{"formula": "AuScS2", "sg": "R-3m", "xc": "DD-r²SCANH", "calculated minimum direct band gap [eV]": 3.220}
{"formula": "ordered Ba0.5Ca0.5Ge2Se5", "sg": "#1", "xc": "HSE06", "calculated minimum direct band gap [eV]": 1.149}
{"formula": "ordered In0.75Al0.25P0.75As0.25", "sg": "#38", "case": "-1.2% equibiaxial strain in (010)", "xc": "PBEsol", "calculated minimum direct band gap [eV]": 0.889}
{"formula": "ordered Cd0.4Hg0.2Zn0.4Te", "sg": "#160", "xc": "optB86b-vdW", "calculated minimum direct band gap [eV]": 0.179}